Simulation summary

r2SCAN gives orthorhombic AlV (#65) an absolute value of eQV_zz/h at the aluminum nucleus of 8.89 MHz and a maximum aluminum nuclear quadrupole resonance (NQR) frequency of 2.59 MHz. r2SCAN+rVV10 gives monoclinic Pt2MnTe6 (#12) a magnetization M of 0.4 μ_B/atom. r2SCAN+U+rVV10 predicts that monoclinic V2FrBr6 (#12) has a calculated E_gap of 0.0 eV. r2SCAN gives cubic Na3TeF (#221) an energy above hull (E_hull) of 0.0 meV/atom, an atomisation energy per atom of 3.13 eV per atom, a density ρ of 3.52 g/cm³ and an E_form (SOC) of -1.855 eV per atom.